Calculated properties

According to DD-PBE0 on HSE06 geometries, a nearest-neighbor N_i–O_i pair in 4H-SiC (space group No. 186) (4H polytype, charge 0, spin 1/2, about Cs symmetry, nucleus: Si with 1 N at 1.72 Å and 3 C at 1.84 to 1.88 Å, 1.72 Å from the atom with the most spin) (remark: this charge is never the stable one; the isotropic part lacks core polarization) has a ²⁹Si isotropic hf coupling (A_xx + A_yy + A_zz)/3 of 12.2 MHz and an anisotropic ²⁹Si hyperfine constant b (A∥ = a + 2b) of -0.10 MHz.
At the DD-PBE0 on HSE06 geometries level, a nearest-neighbor Zn_Si–Cu_i pair in diamond cubic Si (charge +1, spin 1, about C3v symmetry, nucleus: Si with 4 Si at 2.35 to 2.37 Å, 2.35 Å from the atom with the most spin, mean of 6 alike) (remark: the ground state is unsure; probably depends on the cell's size; the isotropic part lacks core polarization) shows a ²⁹Si isotropic hf coupling (A_xx + A_yy + A_zz)/3 of -0.18 MHz and an anisotropic ²⁹Si hyperfine constant b (A∥ = a + 2b) of -1.65 MHz.
According to DD-PBE0 on HSE06 geometries, a nearest-neighbor B_Si–H_i pair in beta-Si3N4 (charge -1, spin 1/2, about C1 symmetry, nucleus: Si with 4 N at 1.73 to 1.76 Å, 2.63 Å from the atom with the most spin) (remark: this charge is never the stable one; the isotropic part lacks core polarization) has a ²⁹Si isotropic hf coupling (A_xx + A_yy + A_zz)/3 of -2.67 MHz and an anisotropic ²⁹Si hyperfine constant b (A∥ = a + 2b) of -0.41 MHz.
According to r²SCAN on HSE06 geometries, a nearest-neighbor O_i–O_i pair in α-quartz SiO2 (space group No. 154) (charge -1, spin 1/2, about C1 symmetry, nucleus: Si with 4 O at 1.61 to 1.62 Å, 2.92 Å from the atom with the most spin) (remark: the isotropic part lacks core polarization) has a ²⁹Si isotropic hf coupling (A_xx + A_yy + A_zz)/3 of 1.52 MHz and an anisotropic ²⁹Si hyperfine constant b (A∥ = a + 2b) of -0.56 MHz.
According to r²SCAN on HSE06 geometries, a nearest-neighbor V_O–V_O pair in hafnon (HfSiO4) (charge +1, spin 1/2, about C2v symmetry, nucleus: Si with 2 O at 1.66 Å, with the most spin) (remark: the isotropic part lacks core polarization) has a ²⁹Si isotropic hf coupling (A_xx + A_yy + A_zz)/3 of 18.6 MHz and an anisotropic ²⁹Si hyperfine constant b (A∥ = a + 2b) of -38.9 MHz.